Computed values

- pristine silver (111) substrate, surface Ag atom (bonded to 9 Ag, and to O of the adsorbate; level with the adsorbate-free surface's top heavy atom; one of 3 alike) beside the adsorbed product of the step H2O → OH* + H* (H2O dissociates at a bond to H), θ = 0.87 nm⁻²: r2SCAN on r2SCAN+rVV10 geometries (remark: the product may have lower forms) initial-state Bader charge of Ag (no core hole) 0.16 e, QTAIM charge of Ag in the presence of the core hole, including the hole's charge 0.59 e